First-principles data

We ran WC on the CsCl-type AuLu(110) surface (20.0 Å film) and found that its density of states N(E) averaged over approximately EF ± 0.2 eV is 0.571 states/eV per atom. We ran DFT (PBE) on the (001) surface of FeB (iron monoboride) (space group #62) (5.9 Å film) and found that its density of states N(E) averaged over approximately EF ± 0.2 eV is 0.590 states/eV per atom, its spin polarization ratio near the Fermi energy is -49.36 % and its highest spin moment of any atom is 1.920 μ_B. When Ag3Au (space group #194) is calculated with DFT (PBEsol), the density of states N(E) averaged over approximately EF ± 0.2 eV is 0.299 states/eV per atom. We ran LDA (VWN) on FeB-type TiSi (space group Pnma) and found that its density of states N(E) averaged over approximately EF ± 0.2 eV is 0.318 states/eV per atom. When the GeNiPdSi(110) surface (space group #25) (9.3 Å film) is calculated with DFT (PBEsol), the density of states N(E) averaged over approximately EF ± 0.2 eV is 0.275 states/eV per atom. When the MoSi4W(110) surface (space group #12) (5.9 Å film) is calculated with DFT (PBEsol), the density of states N(E) averaged over approximately EF ± 0.2 eV is 0.623 states/eV per atom. We ran DFT-LDA on the (001) surface of rock-salt TiC (space group Fm-3m) (6.5 Å film) and found that its density of states N(E) averaged over approximately EF ± 0.2 eV is 0.194 states/eV per atom. We ran DFT (PBE) on the Pt3V(111) surface (space group #221) (6.8 Å film) and found that its density of states N(E) averaged over approximately EF ± 0.2 eV is 1.310 states/eV per atom, its spin polarization ratio near the Fermi energy is 47.34 % and its highest spin moment of any atom is 1.399 μ_B. When the GePt2Si(010) surface (space group #11) (5.5 Å film) is calculated with RPBE, the density of states N(E) averaged over approximately EF ± 0.2 eV is 0.493 states/eV per atom. We ran RPBE on the alpha-iron(001) surface (5.7 Å film) and found that its density of states N(E) averaged over approximately EF ± 0.2 eV is 1.236 states/eV per atom, its spin polarization ratio near the Fermi energy is -72.99 % and its highest spin moment of any atom is 3.104 μ_B. We ran DFT (PBEsol) on the (11-20) surface of MoP (molybdenum phosphide) (space group #187) (9.7 Å film) and found that its density of states N(E) averaged over approximately EF ± 0.2 eV is 0.904 states/eV per atom. When a two-dimensional crystal of MoNb2S8W (space group #8) (1 layer) is calculated with vdW-DF2, the density of states N(E) averaged over approximately EF ± 0.2 eV is 0.510 states/eV per atom. When the Al2MnNi(110) surface (space group #123) (5.9 Å film) is calculated with DFT (PBEsol), the density of states N(E) averaged over approximately EF ± 0.2 eV is 0.803 states/eV per atom, the spin polarization ratio near the Fermi energy is -19.10 % and the highest spin moment of any atom is 3.107 μ_B. When a sheet of NbS2 (space group R-3m) (3 layers) is calculated with DFT-LDA, the density of states N(E) averaged over approximately EF ± 0.2 eV is 0.562 states/eV per atom. When the (100) surface of umangite (Cu3Se2) (9.4 Å film) is calculated with DFT (PBE), the density of states N(E) averaged over approximately EF ± 0.2 eV is 0.677 states/eV per atom. When Ni2GeSi (space group Pmc21) is calculated with r2SCAN meta-GGA, the density of states N(E) averaged over approximately EF ± 0.2 eV is 0.266 states/eV per atom.